Simulation summary

1. gaseous Cu(acac)(NCMe), name: (acetonitrile)(acetylacetonato)copper: ωB97M-V//ωB97X-D3(BJ) (remark: the ion is at best metastable) N 2p share of the extra electron's orbital in the relaxed anion 36 %, C 2p share of the extra electron's orbital in the relaxed anion 28 %, C 2s share of the extra electron's orbital in the relaxed anion 12 %, H 1s share of the extra electron's orbital in the relaxed anion 5 %, share of the extra electron's orbital in the relaxed anion that lies outside the free atoms' occupied shells 12 %, root-mean-square radius of the extra electron's orbital in the relaxed anion 2.1 Å
2. gaseous NSi2H6, name: disilylaminyl radical: ωB97M-V//ωB97X-D3(BJ) N 2p share of the extra electron's orbital in the relaxed anion 74 %, H 1s share of the extra electron's orbital in the relaxed anion 23 %, root-mean-square radius of the extra electron's orbital in the relaxed anion 1.6 Å